DFT results

A Li_Hf center in m-hafnium(IV) oxide (net spin 2 μB at charge +1 and 1 μB at charge 0) was studied in HISS (remark: the same atoms are lower as another defect; from an extrapolated curve; such values missed their lab check), where its relaxation energy (charge +1, from the geometry of charge 0) equals 1.58 eV and its Huang Rhys factor (charge +1, from the geometry of charge 0) equals 41.
Within r2SCAN+rVV10, Ge replacing one S atom in isolated 1L puckered GeS is found to have a most stable charge with Fermi level in mid gap of 0.00 e.
Within r2SCAN+rVV10//rev-vdW-DF2, the surface step WOF4* + SiI3* → WOF3* + SiFI3* on the silicon-terminated (112) face of tetragonal WSi2 (remark: the same calculation in rev-vdW-DF2 missed its lab check; further bonds break past the saddle) is found to have an activation barrier from the separately adsorbed reactants of 0.45 eV.
Within r2SCAN+rVV10, the reaction Ga(CH3)3(g) → Ga(CH3)2* + CH3* (dissociative adsorption; Ga(CH3)2 goes to the Si rest atom and CH3 to the Si adatom) at an adatom and the nearest rest atom (bare Si and bare Si) on clean Si(111)-2×2 with adatoms (1.54 nm² cell) (remark: not checked against measurements) is found to have an adsorption energy before reaction (negative if bound) of -1.06 eV and a reaction energy (from the separated reactants to the product) of -2.57 eV.
Within HSE06, interstitial H atom in the vicinity of the a-Al2O3/a-SiO2 interface (3.6 Å into the amorphous SiO2 from interface 2, bonded to 1 O at charge +1, bonded to 1 Si at charge -1) (remark: one site in one model) is found to have a net spin moment (charge state +1) of 0.00 μB, a length of the H atom's shortest bond, to O (charge state +1) of 0.968 Å and an intrinsic atomic orbital (IAO) charge of the H atom (charge state +1) of 0.46 e.
Within DD-RSH-CAM, an Y_Si center in 4H-carborundum (on the 2a site with 4 C neighbours at a mean 1.88 Å) (remark: this method missed its lab check) is found to have a highest stable charge of 1 e and a lowest stable charge of -1 e.
The (11-20) face of TaSi2 (tantalum disilicide) [P6422, hexagonal] (outer planes as cut: Si2/Ta2Si2/TaSi2/Si2 at depths of 0.0/0.1/1.3/2.4 Å) was studied in RPBE//rev-vdW-DF2 (remark: not checked against measurements), where its surface energy equals 1.9 J/m2.
A free-standing 0.75 nm thick (110) film of CoSi2 [Fm-3m] (4 atomic layers, with 5 H atoms/nm² adsorbed in an ordered layer on the top face) was studied in r²SCAN, where its relaxed interlayer spacing (layers 1 and 2 from the top) equals 1.872 Å, its relaxed interlayer spacing (layers 2 and 3 from the top) equals 1.908 Å and its relaxed interlayer spacing (layers 3 and 4 from the top) equals 1.843 Å.
Within ωB97M-V without VV10//ωB97X-D3(BJ), gaseous iPr-fmd (name: the neutral radical of the N,N'-diisopropylformamidinato ligand) is found to have a dipole moment of 1.65 D.
Butanethiol adsorbed on amorphous InGaZnO4 with 6.9 OH per 100 Å² of surface (1.16 nm² cell, gas at 10 Pa) was studied in transition-state theory on ωB97M-V//r2SCAN+rVV10 (remark: not checked against measurements; one patch of a glass that a learned potential made; the slab has a lower form), where its log10 of the equilibrium fractional coverage by the intact molecule, ignoring reactions (250 °C) equals -5.6.
Within PBEsol, oxygen at the coincidence-lattice interface of molybdenum (110) with the nitrogen-terminated (0001) face of WC-type TaN (one solute atom per 1.05 nm², matched at 15:14 surface cells, rotated by 0.4°, TaN strained by 1.4% and -0.7%) (remark: not checked against measurements; an idealized interface, with no sites tried inside the TaN) is found to have a segregation energy from an interstitial site in bulk Mo (negative if bound) (most stable site) of -2.19 eV.
Within optB88-vdW//rev-vdW-DF2, the reaction MoCl5* → MoCl4* + Cl* on Mo(321) (remark: this method puts whole depositions too far uphill) is found to have a reaction energy (each species adsorbed separately) of -1.25 eV.
the reaction CH* → C* + H* on Si-terminated tetragonal MoSi2(112) was studied in harmonic transition-state theory on optB88-vdW//rev-vdW-DF2 (remark: the same calculation in rev-vdW-DF2 missed its lab check on barriers; the surface itself rearranges), where its log10 of the forward rate constant in s⁻¹ (200 °C) equals -5.6, its log10 of the forward rate constant in s⁻¹ (300 °C) equals -2.3, its log10 of the forward rate constant in s⁻¹ (400 °C) equals 0.0 and its log10 of the backward rate constant in s⁻¹ (300 °C, per site at unit coverages) equals 4.8.
Within r²SCAN, interstitial O near the interface of amorphous Al2O3 on amorphous InGaZn4O7 (0.3 Å into the amorphous Al2O3 from interface 2, bonded to 1 Al + 1 O at charge 0, bonded to 2 Al + 1 Ga at charge -2) (remark: one site in one model; not converged with the cell's size; the same calculation in HSE06 missed its lab check) is found to have an effective correlation energy U (charge -1) of -0.11 eV.
Within LAK + defect scattering theory, a F_Si center in Ni2Si (dinickel silicide) [Pnma, orthorhombic] (remark: not checked against measurements) is found to have a residual resistivity in the dilute limit (averaged over directions) of 27.9 μΩ cm per at.%.
H_i in a-Ga-Zn-O (Ga:Zn = 5:1) was studied in r²SCAN (remark: a learned potential made the glass; not checked against measurements; the RPA puts such levels lower in energy), where its standard deviation over samples of the transition level (+1/-1, between each charge's most stable site, counting only the hydride at -1) equals 0.12 eV and its standard deviation over samples of the transition level (+1/-1, between each charge's most stable site) equals 0.15 eV.